{"compound": "Sr₃Bi₂Fe₂O₉", "space_group": "No. 139", "method": "r²SCAN+U", "density ρ [g/cm³]": 6.62, "energy relative to the most stable decomposition products [meV atom⁻¹]": 107, "electronic density of states at the Fermi level N(EF) [per eV per atom]": 0.16}
{"compound": "Li₇V₂O₂Cl₉", "space_group": "No. 71", "method": "r²SCAN+U+rVV10", "enthalpy of formation [eV/atom]": -2.1}
{"compound": "KBa₂CrTe₅", "space_group": "No. 38", "method": "r²SCAN+rVV10", "enthalpy of formation [eV/atom]": -1.3}
{"compound": "CoTi₂S₄", "space_group": "No. 12", "method": "r2SCAN meta-GGA", "density ρ [g/cm³]": 4.12, "energy relative to the most stable decomposition products [meV atom⁻¹]": -4, "E_coh [eV/atom]": 5.04, "electronic density of states at the Fermi level N(EF) [per eV per atom]": 0.38}